trigonal CaMnZnF6 [P312] by hybrid DFT (HSE06) → mass density 3.686 g/cm^3, avg. NN distance r_NN 2.087 angstrom, a-axis lattice constant 5.407 angstrom, c-axis lattice parameter 4.882 angstrom, mean distance d_avg of the 6 nearest atoms from the Ca site 2.300 angstrom
RuCoNi2Al6 [P3m1] by DFT (r2SCAN) → mass density 5.219 g/cm^3, avg. NN distance r_NN 2.425 angstrom, a-axis lattice constant 4.034 angstrom, c-axis lattice parameter 9.917 angstrom, mean distance d_avg of the 11 nearest atoms from the Ni site 2.560 angstrom
CoRhNiAg [Cmm2] by DFT (PBEsol) → mass density 10.38 g/cm^3, avg. NN distance r_NN 2.449 angstrom, a-axis lattice constant 2.720 angstrom, b 4.404 angstrom, c-axis lattice parameter 8.771 angstrom, mean distance d_avg of the 12 nearest atoms from the Co site 2.640 angstrom
tetragonal GaBP2 [P-4m2] by DFT (r2SCAN) → mass density 3.780 g/cm^3, avg. NN distance r_NN 2.113 angstrom, a-axis lattice constant 3.489 angstrom, c-axis lattice parameter 5.142 angstrom, mean distance d_avg of the 4 nearest atoms from the P site 2.173 angstrom
monoclinic Mg3BeZn2S6 [Cm] by DFT (PBEsol) → mass density 2.818 g/cm^3, avg. NN distance r_NN 2.281 angstrom, a-axis lattice constant 14.22 angstrom, b 3.812 angstrom, c-axis lattice parameter 9.108 angstrom, angle β between the conventional lattice vectors a and c 104.9 deg
cubic Pt7Pb [Fm-3m], (110) in-plane biaxial strain of +2% by DFT (r2SCAN) → mass density 19.75 g/cm^3, avg. NN distance r_NN 2.780 angstrom, minimum first-shell distance around Pt 2.780 angstrom, maximum first-shell bond length around platinum 2.899 angstrom, strain perpendicular to the (110) plane -2.187 %
cubic Zn4N [Pm-3m] by DFT (PBEsol) → mass density 6.623 g/cm^3, avg. NN distance r_NN 2.222 angstrom, a-axis lattice constant 4.103 angstrom, first-shell ⟨d⟩ at the Zn site 2.618 angstrom
cubic ZrB12 [Fm-3m], (001) in-plane biaxial strain of +2% by DFT (r2SCAN) → mass density 3.526 g/cm^3, avg. NN distance r_NN 1.778 angstrom, minimum first-shell distance around Zr 2.733 angstrom, maximum first-shell bond length around zirconium 2.799 angstrom, strain perpendicular to the (001) plane -0.956 % [experimental value: unstrained ZrB12 (cubic, Fm-3m): density 3.63 g/cm³]
orthorhombic CoRhAl4 [Cmmm] by DFT (r2SCAN) → mass density 5.618 g/cm^3, avg. NN distance r_NN 2.550 angstrom, a-axis lattice constant 4.391 angstrom, b 8.279 angstrom, c-axis lattice parameter 4.387 angstrom, mean distance d_avg of the 14 nearest atoms from the Co site 2.749 angstrom
orthorhombic Ti2AuAg [Pmma] by DFT (r2SCAN) → mass density 9.881 g/cm^3, avg. NN distance r_NN 2.730 angstrom, a-axis lattice constant 4.640 angstrom, b 4.639 angstrom, c-axis lattice parameter 6.255 angstrom, mean distance d_avg of the 14 nearest atoms from the Ti site 2.981 angstrom
monoclinic C6Br6 [P21/c] by r2SCAN+D3(BJ) → mass density 3.631 g/cm^3, avg. NN distance r_NN 1.640 angstrom, a-axis lattice constant 8.338 angstrom, b 3.972 angstrom, c-axis lattice parameter 16.98 angstrom, angle β between the conventional lattice vectors a and c 116.3 deg
orthorhombic Sc3Hf2TaIr6 [Cmmm] by DFT (r2SCAN) → mass density 15.02 g/cm^3, avg. NN distance r_NN 2.778 angstrom, a-axis lattice constant 4.367 angstrom, b 13.09 angstrom, c-axis lattice parameter 7.067 angstrom, mean distance d_avg of the 14 nearest atoms from the Ta site 2.965 angstrom
TaCoRu [P63/mmc] by DFT (r2SCAN) → mass density 13.88 g/cm^3, avg. NN distance r_NN 2.506 angstrom, a-axis lattice constant 4.223 angstrom, c-axis lattice parameter 5.282 angstrom, mean distance d_avg of the 12 nearest atoms from the Ru site 2.751 angstrom
monoclinic ZnRh2Se4 [C2/m] by DFT (r2SCAN) → mass density 7.124 g/cm^3, avg. NN distance r_NN 2.513 angstrom, a-axis lattice constant 12.66 angstrom, b 3.735 angstrom, c-axis lattice parameter 6.657 angstrom, angle β between the conventional lattice vectors a and c 119.6 deg
triclinic MnWCr10 [P-1] by DFT (r2SCAN) → mass density 8.982 g/cm^3, avg. NN distance r_NN 2.433 angstrom, a-axis lattice constant 4.741 angstrom, b 5.716 angstrom, c-axis lattice parameter 6.233 angstrom, mean distance d_avg of the 14 nearest atoms from the Mn site 2.638 angstrom
hexagonal ReNi7 [P-6m2] by DFT (r2SCAN) → mass density 11.32 g/cm^3, avg. NN distance r_NN 2.485 angstrom, a-axis lattice constant 4.979 angstrom, c-axis lattice parameter 4.080 angstrom, mean distance d_avg of the 12 nearest atoms from the Re site 2.494 angstrom
rhombohedral PtIn2SnO6 [R3] by DFT (r2SCAN) → mass density 8.314 g/cm^3, avg. NN distance r_NN 2.121 angstrom, a-axis lattice constant 5.506 angstrom, c-axis lattice parameter 14.60 angstrom, mean distance d_avg of the 6 nearest atoms from the Pt site 2.205 angstrom
cubic Rb2AuRhF6 [Fm-3m] by hybrid DFT (HSE06) → mass density 5.615 g/cm^3, avg. NN distance r_NN 2.261 angstrom, a-axis lattice constant 8.844 angstrom, mean distance d_avg of the 6 nearest atoms from the Au site 2.437 angstrom
trigonal K2PuCl6 [P-3m1] by DFT (PBEsol) → mass density 3.461 g/cm^3, avg. NN distance r_NN 2.756 angstrom, a-axis lattice constant 7.164 angstrom, c-axis lattice parameter 5.774 angstrom, mean distance d_avg of the 12 nearest atoms from the K site 3.546 angstrom
rhombohedral Ge3Sn4 [R3c] by DFT (r2SCAN) → mass density 6.397 g/cm^3, avg. NN distance r_NN 2.727 angstrom, a-axis lattice constant 13.74 angstrom, c-axis lattice parameter 6.600 angstrom, minimum pair distance r_min around Sn sites 2.668 angstrom
monoclinic Sb2O3 [P21/m] by r2SCAN+D3(BJ) → mass density 5.544 g/cm^3, avg. NN distance r_NN 1.980 angstrom, a-axis lattice constant 6.916 angstrom, b 7.553 angstrom, c-axis lattice parameter 6.973 angstrom, angle β between the conventional lattice vectors a and c 106.5 deg [experimental value: Sb2O3 (phase not stated): density 5.6 g/cm³]
tetragonal NbRu5PtAl5 [I-4m2] by DFT (r2SCAN) → mass density 9.314 g/cm^3, avg. NN distance r_NN 2.590 angstrom, a-axis lattice constant 4.267 angstrom, c-axis lattice parameter 18.18 angstrom, mean distance d_avg of the 14 nearest atoms from the Pt site 2.792 angstrom
tetragonal Cu4PtAl5 [P4/mmm] by DFT (PBEsol) → mass density 7.290 g/cm^3, avg. NN distance r_NN 2.582 angstrom, a-axis lattice constant 3.100 angstrom, c-axis lattice parameter 13.85 angstrom, mean distance d_avg of the 8 nearest atoms from the Pt site 2.626 angstrom
rhombohedral CuInSn2O6 [R3] by DFT (r2SCAN) → mass density 6.840 g/cm^3, avg. NN distance r_NN 2.047 angstrom, a-axis lattice constant 5.405 angstrom, c-axis lattice parameter 14.73 angstrom, mean distance d_avg of the 6 nearest atoms from the Sn site 2.089 angstrom
tetragonal ScNbCoZn [P4mm] by DFT (r2SCAN) (remark: doubtful: the cells may be in different spin or electronic states, so their differences needn't come from the stated change) → mass density 6.901 g/cm^3, avg. NN distance r_NN 2.678 angstrom, a-axis lattice constant 3.103 angstrom, c-axis lattice parameter 6.551 angstrom, mean distance d_avg of the 13 nearest atoms from the Nb site 2.841 angstrom
rhombohedral Sr2PtNi3 [R-3m] by DFT (r2SCAN) → mass density 8.664 g/cm^3, avg. NN distance r_NN 2.791 angstrom, a-axis lattice constant 5.271 angstrom, c-axis lattice parameter 13.06 angstrom, mean distance d_avg of the 16 nearest atoms from the Sr site 3.137 angstrom
trigonal BaYCu2Pb2 [P-3m1] by DFT (r2SCAN) → mass density 8.039 g/cm^3, avg. NN distance r_NN 2.931 angstrom, a-axis lattice constant 4.683 angstrom, c-axis lattice parameter 8.348 angstrom, mean distance d_avg of the 3 nearest atoms from the Pb site 2.737 angstrom
orthorhombic BiSbO4 [Cmmm] by DFT (r2SCAN) → mass density 7.656 g/cm^3, avg. NN distance r_NN 2.046 angstrom, a-axis lattice constant 7.138 angstrom, b 7.343 angstrom, c-axis lattice parameter 3.267 angstrom, mean distance d_avg of the 4 nearest atoms from the Sb site 2.007 angstrom
orthorhombic In5BiSe4 [Immm] by DFT (r2SCAN) → mass density 6.922 g/cm^3, avg. NN distance r_NN 2.890 angstrom, a-axis lattice constant 4.177 angstrom, b 6.003 angstrom, c-axis lattice parameter 21.03 angstrom, mean distance d_avg of the 6 nearest atoms from the In site 2.977 angstrom
tetragonal Hf2FeNi9 [P4/mmm] by DFT (r2SCAN) → mass density 10.82 g/cm^3, avg. NN distance r_NN 2.526 angstrom, a-axis lattice constant 3.651 angstrom, c-axis lattice parameter 10.83 angstrom, mean distance d_avg of the 12 nearest atoms from the Hf site 2.605 angstrom
orthorhombic YGeNO2 [I212121] by hybrid DFT (HSE06) → mass density 6.409 g/cm^3, avg. NN distance r_NN 1.989 angstrom, a-axis lattice constant 5.323 angstrom, b 5.350 angstrom, c-axis lattice parameter 7.553 angstrom, mean distance d_avg of the 6 nearest atoms from the Ge site 1.942 angstrom
rhombohedral Sr4AgAu2Bi [R-3m] by DFT (r2SCAN) → mass density 7.057 g/cm^3, avg. NN distance r_NN 3.262 angstrom, a-axis lattice constant 5.389 angstrom, c-axis lattice parameter 29.79 angstrom, mean distance d_avg of the 14 nearest atoms from the Sr site 3.683 angstrom